DFT results

crystal & case & method & remark & homogeneous-switching coercive field from the path's steepest slope, forward [MV/cm] & backward intrinsic coercive field (maximum-slope estimate from the switching path) [MV/cm] \\
\hline
HfO$_2$ (orthorhombic, Pca21, polar) with 6.25% of the anions replaced by S & free of stress, Hf$_{32}$O$_{60}$S$_4$ per cell, coherent 180° polarization switching through the tetragonal (t) phase & DFT-LDA & the same calculation in r2SCAN+rVV10 missed its lab check; the tetragonal structure is distorted; real films switch at far lower fields & 25.9 & 26.5 \\
polar orthorhombic (Pca21) Hf0.5Zr0.5O2 with Ge on 6.25% of the cation sites and Ce on 6.25% of the cation sites & stress-free, one quasi-random Hf14Zr14Ge2Ce2O64 cell, uniform polarization reversal with oxygen crossing the cation planes, through Pbcm & DFT-LDA & the same calculation in r2SCAN+rVV10 missed its lab check; real films switch at far lower fields & 17.0 & 16.8 \\
polar orthorhombic (Pca21) HfO2 with Ce on 12.5% of the cation sites & (111) film at +2% biaxial strain, one quasi-random Hf28Ce4O64 cell, uniform polarization reversal through the tetragonal structure & GGA-PBEsol & the same calculation in r2SCAN+rVV10 missed its lab check; real films switch at far lower fields & 10.9 & 11.0 \\
wurtzite ZnO with Na on 25% of the cation sites and Al on 25% of the cation sites & stress-free, one quasi-random Zn24Na12Al12O48 cell, uniform polarization reversal through the layered hexagonal structure & r2SCAN+rVV10 & this method missed its lab check; real films switch at far lower fields & 15.1 & 15.3 \\
o-ZrO$_2$ (Pca2₁, polar) & (011) film at +1% in-plane biaxial strain, single-domain switching, polar and nonpolar (spacer) layers trading places & DFT-LDA & the same calculation in r2SCAN+rVV10 missed its lab check; real films switch at far lower fields & 11.1 & 11.1 \\
Y-doped wurtzite AlN with Y on 33.3% of cation sites & biaxially strained (-2%) (0001) film, single Al$_{32}$Y$_{16}$N$_{48}$ SQS, coherent polarization reversal through the layered hexagonal phase & r²SCAN & the same calculation in r2SCAN+rVV10 missed its lab check; real films switch at far lower fields & 39.8 & 39.3 \\
polar orthorhombic (Pca21) Hf0.5Zr0.5O2 with Y on 3.12% of the cation sites and F on 1.56% of the anion sites & stress-free, one quasi-random Zr16Hf15YO63F cell, uniform polarization reversal with oxygen crossing the cation planes, through Pbcm & DFT-LDA & the same calculation in r2SCAN+rVV10 missed its lab check; real films switch at far lower fields & 16.1 & 16.1 \\
ZrO$_2$:(Al,Cl) in the polar Pca2₁ phase, 3.12% cation-site Al and 1.56% anion-site Cl & at zero stress, one Zr$_{31}$AlO$_{63}$Cl SQS realization, spatially uniform switching, roles of polar and spacer layers exchanged & DFT-LDA & the same calculation in r2SCAN+rVV10 missed its lab check; real films switch at far lower fields & 9.0 & 5.1 \\
Al-substituted polar orthorhombic HfO$_2$ with Al on 12.5% of cation sites and 3.12% of the O sites vacant to compensate it & (111) thin film, in-plane biaxial strain 0%, one Hf$_{28}$Al$_4$O$_{62}$ quasirandom supercell, homogeneous ferroelectric switching along the polar/spacer layer-exchange path & DFT-LDA & the same calculation in r2SCAN+rVV10 missed its lab check; a more distorted form of the stress-free polar phase is lower; another path to the same state is lower; real films switch at far lower fields & 6.7 & 5.5 \\
AlN (wurtzite), Ga content 4.17% and Gd content 4.17% of cation sites & zero external stress, single Al$_{44}$Ga$_2$Gd$_2$N$_{48}$ SQS cell, concerted ferroelectric switching via layered hexagonal geometry & GGA-PBEsol & the same calculation in r2SCAN+rVV10 missed its lab check; real films switch at far lower fields & 27.9 & 28.5 \\
polar Pca2₁ ZrO$_2$ with anion-site N at 3.12% and charge-compensating O vacancies at 1.56% of the O sites & (001) film, biaxial strain of -2%, Zr$_{32}$O$_{61}$N$_2$ cell, uniform switching where the spacer layers take over the polar role and vice versa & GGA-PBEsol & the same calculation in r2SCAN+rVV10 missed its lab check; real films switch at far lower fields & 9.9 & 5.9 \\
wurtzite Al$_{0.75}$Sc$_{0.25}$N with Ti on 8.33% of the cation sites and C on 8.33% of the anion sites & zero external stress, single Al$_{32}$Sc$_{12}$Ti$_4$C$_4$N$_{44}$ SQS cell, concerted ferroelectric switching via layered hexagonal geometry & r²SCAN & the same calculation in r2SCAN+rVV10 missed its lab check; real films switch at far lower fields & 14.3 & 10.8 \\
Hf$_{0.5}$Zr$_{0.5}$O$_2$:(Sc,Cl) in the polar Pca2₁ phase, 6.25% cation-site Sc and 3.12% anion-site Cl & at zero stress, one Hf$_{15}$Zr$_{15}$Sc$_2$O$_{62}$Cl$_2$ SQS realization, spatially uniform switching, roles of polar and spacer layers exchanged & r²SCAN & the same calculation in r2SCAN+rVV10 missed its lab check; real films switch at far lower fields & 11.2 & 8.6 \\
La-substituted polar orthorhombic ZrO$_2$ with La on 6.25% of cation sites and 1.56% of the O sites vacant to compensate it & (111) layer under equibiaxial strain of +1%, one Zr$_{30}$La$_2$O$_{63}$ special quasi-random cell, domain-wall-free polarization reversal through the tetragonal phase & r²SCAN & the same calculation in r2SCAN+rVV10 missed its lab check; the tetragonal structure is distorted; real films switch at far lower fields & 9.1 & 3.5 \\
AlN (wurtzite), Ga content 4.17% and Y content 4.17% of cation sites & zero external stress, single Al$_{44}$Ga$_2$Y$_2$N$_{48}$ SQS cell, concerted ferroelectric switching via layered hexagonal geometry & GGA-PBEsol & the same calculation in r2SCAN+rVV10 missed its lab check; real films switch at far lower fields & 27.3 & 27.4 \\
polar orthorhombic Pca21 phase of Hf$_{0.5}$Zr$_{0.5}$O$_2$ codoped with nitrogen on 3.12% and fluorine on 3.12% of the anion sites & at zero stress, one Hf$_{16}$Zr$_{16}$O$_{60}$N$_2$F$_2$ SQS realization, spatially uniform switching, roles of polar and spacer layers exchanged & r2SCAN+rVV10 & this method missed its lab check; real films switch at far lower fields & 14.6 & 7.6 \\
polar orthorhombic (Pca21) HfO2 with Mg on 6.25% of the cation sites and compensating vacancies on 3.12% of the O sites & (111) film at +2% biaxial strain, one quasi-random Hf30Mg2O62 cell, uniform polarization reversal with the polar and spacer layers swapping roles & r²SCAN & the same calculation in r2SCAN+rVV10 missed its lab check; another path to the same state is lower; real films switch at far lower fields & 12.8 & 10.3 \\
La-substituted polar orthorhombic Hf$_{0.75}$Zr$_{0.25}$O$_2$ with La on 12.5% of cation sites and 3.12% of the O sites vacant to compensate it & at zero stress, one Hf$_{21}$Zr$_7$La$_4$O$_{62}$ SQS realization, spatially uniform switching, roles of polar and spacer layers exchanged & GGA-PBEsol & the same calculation in r2SCAN+rVV10 missed its lab check; real films switch at far lower fields & 30.1 & 3.1 \\
GaN (wurtzite), Zn content 16.7% and Ge content 16.7% of cation sites & zero external stress, single Ga$_{32}$Zn$_8$Ge$_8$N$_{48}$ SQS cell, concerted ferroelectric switching via layered hexagonal geometry & r²SCAN & the same calculation in r2SCAN+rVV10 missed its lab check; real films switch at far lower fields & 39.8 & 39.4 \\
Hf$_{0.5}$Zr$_{0.5}$O$_2$ in the polar orthorhombic phase (space group Pca2_1, No. 29) with uncompensated V_O on 3.12% of O sites & (111) layer under equibiaxial strain of +2%, one Hf$_{16}$Zr$_{16}$O$_{62}$ special quasi-random cell, domain-wall-free polarization reversal through the tetragonal phase & r²SCAN & the same calculation in r2SCAN+rVV10 missed its lab check; the tetragonal structure is distorted; real films switch at far lower fields & 11.8 & 13.6 \\
AlN (wurtzite), Ga content 8.33% and Gd content 8.33% of cation sites & zero external stress, single Al$_{40}$Ga$_4$Gd$_4$N$_{48}$ SQS cell, concerted ferroelectric switching via layered hexagonal geometry & r2SCAN+rVV10 & this method missed its lab check; real films switch at far lower fields & 32.2 & 32.1 \\
Tm-substituted polar orthorhombic HfO$_2$ with Tm on 12.5% of cation sites and 3.12% of the O sites vacant to compensate it & at zero stress, one Hf$_{28}$Tm$_4$O$_{62}$ SQS realization, spatially uniform switching, roles of polar and spacer layers exchanged & DFT-LDA & the same calculation in r2SCAN+rVV10 missed its lab check; real films switch at far lower fields & 8.0 & 3.9 \\
Gd-substituted polar orthorhombic HfO$_2$ with Gd on 12.5% of cation sites and 3.12% of the O sites vacant to compensate it & (111)-oriented film at -2% epitaxial strain, biaxial, one Hf$_{28}$Gd$_4$O$_{62}$ special quasirandom structure, uniform switching through the Pbcm phase, oxygen ions passing through the cation planes & r²SCAN & the same calculation in r2SCAN+rVV10 missed its lab check; real films switch at far lower fields & 19.8 & 30.8 \\
Sr-substituted polar orthorhombic Hf$_{0.5}$Zr$_{0.5}$O$_2$ with Sr on 6.25% of cation sites and 3.12% of the O sites vacant to compensate it & (111) thin film, in-plane biaxial strain -2%, one Hf$_{15}$Zr$_{15}$Sr$_2$O$_{62}$ quasirandom supercell, homogeneous ferroelectric switching along the polar/spacer layer-exchange path & r²SCAN & the same calculation in r2SCAN+rVV10 missed its lab check; real films switch at far lower fields & 6.6 & 1.6 \\
polar orthorhombic (Pca2_1) HfO$_2$, Al on 3.12% of cation sites, Y on 3.12% of cation sites, compensating O vacancies on 1.56% of O sites & zero pressure, single Hf$_{30}$AlYO$_{63}$ SQS realization, uniform (no nucleation or domain walls) switching through the tetragonal phase & r2SCAN+rVV10 & this method missed its lab check; the tetragonal structure is distorted; real films switch at far lower fields & 18.8 & 14.7 \\
AlN (wurtzite), Mg content 16.7% and Hf content 16.7% of cation sites & biaxially strained (+1%) (0001) film, single Al$_{32}$Mg$_8$Hf$_8$N$_{48}$ SQS, coherent polarization reversal through the layered hexagonal phase & DFT-LDA & the same calculation in r2SCAN+rVV10 missed its lab check; real films switch at far lower fields & 17.1 & 16.7 \\
Sr-substituted polar orthorhombic Hf$_{0.75}$Zr$_{0.25}$O$_2$ with Sr on 3.12% of cation sites and 1.56% of the O sites vacant to compensate it & zero pressure, single Hf$_{23}$Zr$_8$SrO$_{63}$ SQS realization, uniform (no nucleation or domain walls) switching through the tetragonal phase & r²SCAN & the same calculation in r2SCAN+rVV10 missed its lab check; real films switch at far lower fields & 13.3 & 9.7 \\
Zn-substituted polar orthorhombic ZrO$_2$ with Zn on 3.12% of cation sites and 1.56% of the O sites vacant to compensate it & (111) thin film, in-plane biaxial strain -2%, one Zr$_{31}$ZnO$_{63}$ quasirandom supercell, homogeneous ferroelectric switching along the polar/spacer layer-exchange path & r²SCAN & the same calculation in r2SCAN+rVV10 missed its lab check; real films switch at far lower fields & 6.8 & 3.9 \\
wurtzite AlN with Zn on 16.7% of the cation sites and Hf on 16.7% of the cation sites & (0001) film at +1% biaxial strain, one quasi-random Al32Zn8Hf8N48 cell, uniform polarization reversal through the layered hexagonal structure & DFT-LDA & the same calculation in r2SCAN+rVV10 missed its lab check; real films switch at far lower fields & 21.6 & 21.4 \\
Hf$_{0.5}$Zr$_{0.5}$O$_2$ in the polar orthorhombic phase (space group Pca2_1, No. 29) with uncompensated V_O on 1.56% of O sites & (001)-oriented film at 0% epitaxial strain, biaxial, one Hf$_{16}$Zr$_{16}$O$_{63}$ special quasirandom structure, uniform switching through the Pbcm phase, oxygen ions passing through the cation planes & DFT-LDA & the same calculation in r2SCAN+rVV10 missed its lab check; real films switch at far lower fields & 16.4 & 16.3 \\
ZrO$_2$:(Mg,Ta) in the polar Pca2₁ phase, on 3.12% and 6.25% of cation sites respectively & zero pressure, single Zr$_{29}$Ta$_2$MgO$_{64}$ SQS realization, uniform (no nucleation or domain walls) switching through the tetragonal phase & r²SCAN & the same calculation in r2SCAN+rVV10 missed its lab check; real films switch at far lower fields & 8.7 & 9.7 \\
Lu-substituted polar orthorhombic HfO$_2$ with Lu on 6.25% of cation sites and 1.56% of the O sites vacant to compensate it & (111)-oriented film at 0% epitaxial strain, biaxial, one Hf$_{30}$Lu$_2$O$_{63}$ special quasirandom structure, uniform switching through the Pbcm phase, oxygen ions passing through the cation planes & r2SCAN+rVV10 & this method missed its lab check; real films switch at far lower fields & 19.6 & 18.4 \\